- Cd-doped AlSb (F-43m, 2.7×10²⁰ cm⁻³, 1.56% of Al sites substituted), periodically arranged neutral impurities, cell dimensions from r2SCAN+rVV10 for the undoped crystal, no spin-orbit interaction: TASK on r2SCAN geometries (remark: not checked against measurements) Fermi level below the valence band edge (undoped host with as many holes in jellium) 0.115 eV
- one substitutional tin atom on the molybdenum sublattice 4.6 Å below the hexagonal MoSi$_2$(10-11) surface terminated by silicon: rev-vdW-DF2 height of Sn above the clean surface's top atoms -4.43 Å, displacement of Sn from the lattice site 0.13 Å, distance from Sn to the nearest Si 2.68 Å, distance from Sn to the nearest Mo 3.11 Å, Bader charge of Sn 0.35 e, largest displacement of a host atom 0.35 Å
- wurtzite aluminum nitride [P6$_3$mc, #186], calcium dopant on an aluminum site adjacent to a magnesium dopant on an aluminum site, charge 0, spin 1, about Cs symmetry, nucleus: Mg with 4 N at 2.00 to 2.06 Å, part of the defect, 3.3 Å from the atom with the most spin: DD-PBE0 on HSE06 geometries (remark: the ground state is unsure; the isotropic part lacks core polarization) isotropic ²⁵Mg hyperfine coupling a 2.21 MHz, axial ²⁵Mg hyperfine coupling b (A∥ = a + 2b) -0.19 MHz
- water attack on the Si-O linkage in the Si(OSiH$_3$)$_3$-OH cluster (a model of SiO$_2$), assisted by acetic acid, in aqueous solution, 1 M etchant, 3 more waters treated explicitly, associative channel: ωB97M-V/C-PCM//B3LYP-D4 (remark: this method missed its lab check; the change with temperature is unreliable) log10 of the Eyring rate per bond in s⁻¹ (80 °C, 1 mol/L of etchant) 0.2